{"compound": "ordered ZrS0.5Se1.25Te0.25", "space_group": "P3m1, No. 156", "method": "rVV10", "N(E) within ~0.4 eV of E_F [states/eV per atom]": 0.243}
{"compound": "RuGe2", "space_group": "I4/mcm, No. 140", "method": "DFT-PBEsol", "N(E) within ~0.4 eV of E_F [states/eV per atom]": 0.533, "isotropic shear modulus μ (Hill approximation) [GPa]": 81.86, "Hill-averaged Young's modulus [GPa]": 211.9, "C11 [GPa]": 290.9, "C12 [GPa]": 114.6, "C13 [GPa]": 108.3}
{"compound": "TiW2N3", "space_group": "P63mc", "system": "on the lattice of TiNb2N3", "method": "DFT-PBEsol", "N(E) within ~0.4 eV of E_F [states/eV per atom]": 0.505}
{"compound": "Y6Zn4GaSn", "space_group": "C2/m, No. 12", "method": "BEEF-vdW", "N(E) within ~0.4 eV of E_F [states/eV per atom]": 0.723}
{"compound": "V3Mo", "space_group": "Fm-3m", "method": "DFT-r2SCAN", "N(E) within ~0.4 eV of E_F [states/eV per atom]": 1.369, "isotropic shear modulus μ (Hill approximation) [GPa]": 31.53, "Hill-averaged Young's modulus [GPa]": 90.16, "highest phonon frequency at q = 0 for the cell used in the calculation [1/cm]": 286.3, "mixing energy relative to Mo and V in the Im-3m structure [meV/atom]": -65.09, "Poisson's ratio from the Hill-averaged bulk and shear moduli": 0.430}
{"compound": "ordered Ba0.5Sr0.5FeO3", "space_group": "Fm-3m, No. 225", "method": "rSCAN", "N(E) within ~0.4 eV of E_F [states/eV per atom]": 0.162, "DOS spin polarization near E_F [%]": 21.63, "largest atomic spin magnetic moment [μB]": 3.421}
{"compound": "CaPd2As2P2", "space_group": "Immm, No. 71", "method": "DFT-r2SCAN", "N(E) within ~0.4 eV of E_F [states/eV per atom]": 0.215, "highest phonon frequency at q = 0 for the cell used in the calculation [1/cm]": 436.2}
{"compound": "Hf2NbRh6Zn3", "space_group": "Immm, No. 71", "method": "DFT-PBEsol", "N(E) within ~0.4 eV of E_F [states/eV per atom]": 0.453}
{"compound": "LuPd2Ag", "space_group": "C2/m, No. 12", "method": "DFT-HSE06", "N(E) within ~0.4 eV of E_F [states/eV per atom]": 0.321}
{"compound": "FeBe3", "space_group": "P4/mmm", "system": "-1.6% uniaxial strain along [110]", "method": "r2SCAN-L", "remark": "not the ground state; doubtful: it relaxed to a cell whose proportions differ from the given one's by over 8%", "N(E) within ~0.4 eV of E_F [states/eV per atom]": 0.407, "largest atomic spin magnetic moment [μB]": 1.465, "total energy per atom referenced to zero strain [meV/atom]": 1.143, "uniaxial normal stress (compression negative) [GPa]": -3.203}
{"compound": "TiIrRhSn", "space_group": "I-4m2, No. 119", "method": "DFT-PBEsol", "N(E) within ~0.4 eV of E_F [states/eV per atom]": 0.542, "highest phonon frequency at q = 0 for the cell used in the calculation [1/cm]": 300.9, "enthalpy of mixing ΔH_mix from the I4/mmm end members TiRh2Sn and TiIr2Sn [meV/atom]": -7.526}
{"compound": "Hf8Rh2AgAu", "space_group": "I4/mmm", "system": "-2% biaxial strain in the (110) plane", "method": "DFT-r2SCAN", "N(E) within ~0.4 eV of E_F [states/eV per atom]": 0.557, "total energy per atom referenced to zero strain [meV/atom]": 10.96, "mean biaxial stress (tension positive) [GPa]": -4.455}